Simulation summary

KLiSc2Se4 (Cmcm)
functional: r²SCAN+rVV10
cell volume per atom: 23.0 Å3/atom

rhombohedral GaLiRb2F6 (R-3m)
functional: r2SCAN meta-GGA
density: 4.30 g/cm3
energy relative to the most stable decomposition products: -25 meV per atom
energy of cohesion: 4.22 eV/atom

cubic KSbCl6 (Fm-3m)
functional: r²SCAN+rVV10
computed energy gap: 2.18 eV

SnO2 (Imm2)
functional: HSE06 hybrid DFT
magnetic moment: 0.00 μB per atom

ZrNb3O6 (R-3)
functional: DFT (PBE)
computed minimum direct band gap: 1.24 eV

SrSb2O6 (P63/mcm)
functional: DD-r²SCANH with spin-orbit coupling
energy by which the lowest direct gap exceeds the band gap with the DD-r2SCANH functional: 0.38 eV

tetragonal SnTi2O6 (P4_2/mnm)
functional: r2SCAN meta-GGA
computed minimum direct band gap: 2.06 eV

orthorhombic AuPO3 (Ima2)
functional: HSE06 hybrid DFT
cell volume per atom: 20.9 Å3/atom

Ti3PtO (I4/mcm)
functional: r2SCAN meta-GGA
magnetic moment: 0.21 μB per atom

RbLaTa2O7 (P4/mmm)
functional: HSE06 hybrid DFT
cell volume per atom: 15.4 Å3/atom

trigonal GaLi5 (P-3m1)
functional: DFT (PBE)
enthalpy of formation: -0.15 eV/atom

tetragonal TiRa3S5 (I4/mcm)
functional: r²SCAN+rVV10
reaction energy for loss of solid sulfur: 2.24 eV per S atom
relative mass loss Δm/m0 for the first S removal step: 3.6 %

NaBaFe2O6 (Fm-3m)
functional: r2SCAN meta-GGA
cell volume per atom: 11.3 Å3/atom

NiNbO3F (Cc)
functional: r²SCAN+U
computed minimum direct band gap: 3.37 eV

orthorhombic Co2TaLiH6 (Pmmm), treated as non-magnetic
functional: r2SCAN meta-GGA
enthalpy of formation: -0.07 eV/atom

CsMgInBi2 (I-4m2)
functional: r²SCAN+rVV10
density: 6.41 g/cm3
energy of cohesion: 2.54 eV/atom
density of states at the Fermi level: 0.006 per eV per atom

monoclinic VAuF7 (Cm)
functional: r²SCAN+U
density: 4.62 g/cm3

MnVN2 (Cmcm)
functional: r2SCAN meta-GGA
magnetic moment: 0.00 μB per atom

orthorhombic PbGeO4 (Cmmm)
functional: HSE06 hybrid DFT
computed energy gap: 1.03 eV

rhombohedral HfZnO3 (R-3)
functional: r2SCAN meta-GGA
density: 8.40 g/cm3
energy relative to the most stable decomposition products: 114 meV per atom
energy of cohesion: 6.09 eV/atom

Ti2TcBe (Fm-3m)
functional: r2SCAN meta-GGA
enthalpy of formation: -0.35 eV/atom

orthorhombic GaCuLa (Pnma)
functional: DFT-LDA
magnetic moment: 0.00 μB per atom

rhombohedral AlLuCl6 (R3)
functional: HSE06 hybrid DFT
computed minimum direct band gap: 6.30 eV

NaCaBiF6 (P3)
functional: r2SCAN meta-GGA
cell volume per atom: 12.8 Å3/atom